crystal & space group & case & theory & remark & result \\
\hline
InGaZnO$_4$ in a low-density amorphous state at 4.75 g/cm³ & - & O atom (neighbours Ga at 1.83 Å (which has 4 O), Ga at 1.87 Å (4 O), Zn at 2.06 Å (4 O)), defect-free, melt-quenched sample 5, broadened by 1 eV, energy scale aligned to the experimental peak of ZnO & r2SCAN with a full core hole & not checked against measurements; a learned potential made the glass & σ$_{peak}$ (O K-edge absorption, 1st of 3 peaks) 1.29 Mb; X-ray absorption cross-section σ at the 2nd of 3 O K-edge peaks 0.85 Mb; O K-edge absorption cross section at the 3rd of 3 peaks 0.62 Mb \\
V_O–N complex near the a-Al$_2$O$_3$/a-InGaZn$_4$O$_7$ interface & - & at a depth of 0.2 Å in amorphous InGaZn$_4$O$_7$ from interface 2 & HSE06 hybrid DFT & one site in one model & peak single-atom spin from Hirshfeld population analysis, on N, in the +2 charge state 0.58 μ_B \\
SiH(OCH$_3$)$_3$ + BH$_3$ → SiH$_2$(OCH$_3$)$_2$ + BH$_2$OCH$_3$ TS (ligand exchange, gas phase) & - & singlet-state reaction & ωB97X-D3(BJ) & - & bond-forming B···O distance 1.45 angstrom; Mayer bond order of the forming B-O bond 0.88 \\
Al$_3$Sc (scandium trialuminide) & Pm$\bar{3}$m & self-supporting film (orientation (111), thickness 0.71 nm), slab of 3 atomic layers, ordered O adlayer (3.5 atoms/nm²) on the top surface, 300 K, transport along [1$\bar{2}$1] & RPBE on rescaled r2SCAN geometries & not checked against measurements; for the clean film: very sensitive to the Fermi level & fraction of the adsorbate-free film's ballistic conductance along the same lattice direction 1.24 \\
F-terminated Si(100)-(2×1) (one F per dimer atom) & - & C atom (in C2H5; bonded to 2 H and C, and to Si of the surface) of reacted AlEt3 (split into C4H10AlF (with F from the slab, on F) and C2H5 (on Si)), 0.85 nm⁻² coverage & r2SCAN ΔSCF on r2SCAN+rVV10 geometries & not checked against measurements; other products may be lower & C 1s binding energy shift relative to C bonded to 2 H, C and Al in gas-phase triethylaluminum 0.54 eV; initial-state effect on the C 1s BE shift, referenced to C with 2 H, C and Al neighbours in gas-phase triethylaluminium 2.37 eV; screening part of the C 1s shift with respect to C bonded to 2 H, C and Al in gaseous triethylaluminium -1.83 eV \\
amorphous Ga-Zn oxide (Ga:Zn = 5:1) & - & O atom (bonded to 3 Ga; 3.43 Å from the defect) at an O vacancy (charge +2; the missing O was bonded to 3 Ga; nearest metals Ga at 2.3 Å, Ga at 2.3 Å, Ga at 2.9 Å, Ga at 3.0 Å and Zn at 3.3 Å) & LAK on r2SCAN geometries & such values missed their lab check; a learned potential made the glass; includes a lasting rearrangement of the glass & ¹⁷O quadrupole coupling constant (C_Q) 6.24 MHz \\
reaction HCOOH* → HCO* + OH* on Ru(0001) precovered with 1.3 hfac per nm² & - & 1.59 nm² cell, hfac: hexafluoroacetylacetonate & optB88-vdW//rev-vdW-DF2 & the same calculation in rev-vdW-DF2 missed its lab check on clean surfaces' barriers; an adsorbed state may be short-lived & E$_a$ from the adsorbed reactant 0.45 eV \\
amorphous In-Ga-Zn oxide (In:Ga:Zn = 1:4:1) & - & O atom (bonded to 1 In and 2 Ga at 1.86 to 2.19 Å), defect-free, quenched sample 7 & LAK on r2SCAN geometries & such values missed their lab check; a learned potential made the glass & ¹⁷O quadrupole coupling constant (C_Q) -2.55 MHz \\
AlN (aluminum nitride) & - & Cr$_\text{Al}$ center, charge -2, spin 5/2, about C3v symmetry, nucleus: Al with 4 N at 1.82 to 1.92 Å, 3.0 Å from the atom with the most spin, mean of 3 alike & HSE06 hybrid DFT & the isotropic part lacks core polarization & aluminum-27 A-tensor principal value closest to zero 0.89 MHz; aluminum-27 A-tensor principal value ranked second by magnitude 1.46 MHz; largest-magnitude principal component of A(²⁷Al) 2.80 MHz \\
c-indium oxide & - & (N$_\text{O}$ + V$_\text{In}$) complex, charge +1, spin 1/2, on the In site with 6 O at a mean 2.19 Å, about C1 symmetry, nucleus: In with 6 O at 2.14 to 2.25 Å, 3.0 Å from the atom with the most spin & r2SCAN on HSE06 geometries & this charge is never the stable one; rough, as it's sensitive to the k-mesh; the isotropic part lacks core polarization & indium-115 isotropic HFC constant 188 MHz; ¹¹⁵In anisotropic HF coupling A$_{aniso}$ (A∥ = A$_{iso}$ + 2A_aniso) 6.26 MHz \\
regular Si-Si bond near the Si$_4$O$_5$N$_2$/Si(001) interface with an F atom added & - & at a depth of 0.1 Å in amorphous Si$_4$O$_5$N$_2$ from interface 2 & HSE06 hybrid DFT & one site in one model; a lower state of another sort isn't counted; not checked against measurements & binding energy relative to an isolated F atom with the Fermi level at the Si valence band maximum (positive = bound) 4.07 eV \\
In-Zn-O in the amorphous phase (In:Zn at. ratio 1:2) & - & Zn atom (neighbours O at 1.95, 1.96 and 2.02 Å; H at 1.62 Å; nearest metal Zn at 2.65 Å; 1.62 Å from the defect) at an O vacancy holding one H (charge -1; as H on metal; the missing O was bonded to 3 Zn; nearest metals Zn at 1.7 Å, Zn at 1.7 Å, Zn at 2.8 Å, Zn at 3.1 Å and In at 3.1 Å) & HSE06 ΔSCF on r2SCAN geometries & not checked against measurements; a learned potential made the glass; it may ionize in a larger cell; metals trap two of the electrons, and in HSE06 such forms are almost never as stable as charge +1; includes a lasting rearrangement of the glass; without the cell's charged background, about 0.2 eV higher per unit of positive charge & ΔBE(Zn 2p) relative to the Zn mean in the defect-free film 0.21 eV \\
hydrogen-terminated Ge(110) surface & - & reaction GeH3(g) + H* → GeH4(g) (abstraction by a radical) at a surface Ge atom, slab model with a 1.36 nm² lateral cell & HSE06-D3(BJ)//r2SCAN+rVV10 with a CCSD(T) cluster correction & not checked against measurements & energy change on going from the separated reactants to the separated products -0.57 eV; energy of the adsorbed products relative to the separated reactants, before desorption -0.78 eV; desorption energy E$_{des}$ (gaseous product) 0.21 eV \\
cleavage of hydrogen from surface-bound AlHCl₂, with AlCl₂ and H both staying adsorbed, on NiAl(100) terminated by aluminum & - & - & RPBE//rev-vdW-DF2 & this method puts whole depositions too far uphill & reaction energy with each species adsorbed separately -0.17 eV \\
m-hafnium oxide & - & Hg$_\text{Hf}$ center, charge -3, spin 1/2, about C1 symmetry, nucleus: O with 2 Hf at 1.93 to 2.02 Å and 1 Hg at 2.31 Å, 2.31 Å from the atom with the most spin & DD-PBE0 on HSE06 geometries & this charge is never the stable one & ¹⁷O isotropic hyperfine coupling constant -77.2 MHz; anisotropic ¹⁷O hyperfine coupling constant b (A∥ = a + 2b) -6.33 MHz; C$_Q$(¹⁷O) -0.76 MHz; ∫(ρ↑ − ρ↓) dV over the atom's Voronoi cell 0.056 electrons \\
zincblende boron nitride & - & Zr$_\text{B}$ center, charge-neutral paramagnetic centers with 1 unpaired electron, N$_{def}$ = 1×10^20 cm^-3 & HSE06 (partly with r2SCAN force constants) + T-matrix and Boltzmann transport & the same calculation in r2SCAN missed its lab check; leaves out scattering by the defect's spin or reorientation; from a small supercell, whose images affect the defect strongly; the force constants are rough & average inverse relaxation time for phonon-defect scattering at 3 THz (force-constant change ΔK only) 1.9 ns⁻¹; average inverse relaxation time for phonon-defect scattering at 4 THz (force-constant change ΔK only) 8.1 ns⁻¹; average inverse relaxation time for phonon-defect scattering at 6 THz (force-constant change ΔK only) 180 ns⁻¹; average inverse relaxation time for phonon-defect scattering at 8 THz (force-constant change ΔK only) 470 ns⁻¹; average inverse relaxation time for phonon-defect scattering at 12 THz (force-constant change ΔK only) 190 ns⁻¹; average inverse relaxation time for phonon-defect scattering at 16 THz (force-constant change ΔK only) 160 ns⁻¹ \\